DFT results

- SnS₂, isolated sheet, two layers, turned 180°, S over S: r²SCAN+D3(BJ) theoretical band gap 1.77 eV
- hexagonal V₃Mn₃Sn₂ in P-6m2, no. 187: r2SCAN (remark: doubtful) density of states N(E) averaged over approximately EF ± 0.4 eV 0.920 states/eV per atom, degree of spin polarisation around EF 2.48 %, maximum local spin moment 2.537 Bohr magnetons
- NbSe2, sheet, two layers, turned 180°, Se over Se: r2SCAN density of states N(E) averaged over approximately EF ± 0.2 eV 0.866 states/eV per atom
- Fe2NiB3 in Cmcm: PBEsol maximum local spin moment 0.739 Bohr magnetons
- marcasite FeS₂ in Pnnm, no. 58: GW (G₀W₀@PBE) theoretical band gap 0.76 eV
- MoSe₂, isolated sheet: r2SCAN electron affinity 3.86 eV
- trigonal ordered Cd₀.₅Hg₀.₅S in P3m1, no. 156, 4 + 4 superlattice: Stillinger-Weber (force field) average volume per atom 25.0 Å3/atom
- monoclinic SnPtSe₂S₂ in Cm, no. 8, 3 + 3 superlattice: rev-vdW-DF2 average distance d_avg from Se to the 3 nearest atoms 2.615 Å, average distance d_avg from S to the 3 nearest atoms 2.521 Å